Calculated properties

## hcp Ir
PBE results
density of states within about 0.2 eV of the Fermi level: 1.230 states/eV per atom
mean Fermi velocity: 5.099 10⁵ m/s